## a free-standing (101) film of 6 cation layers cut from anatase (I41/amd) TiO2, 2×1 cell, bare, doped with 1 Ca for Ti and 1 O vacancy per 39 Å² cell, dopants in the outermost cation layer
r2SCAN+rVV10 results
remark: this method missed its lab check
Ca segregation energy relative to the film center, negative when favorable: -1.229 eV per Ca